{"compound": "amorphous SiO2 with 4.1 OH per nm²", "system": "surface O atom (bonded to Si, and to Si of the adsorbate; 0.5 Å below the adsorbate-free surface's top heavy atom) beside reacted SiH3(NiPr2) (split into C6H16NSi (on O) and H (on Si)), coverage 0.69 per nm²", "method": "r2SCAN+rVV10", "remark": "one small patch, and a learned potential made the glass; the surface is metastable, as it has a lower form; other products may be lower", "d(O–Si) [angstrom]": 1.63, "d(O–Si_ads) [angstrom]": 1.65}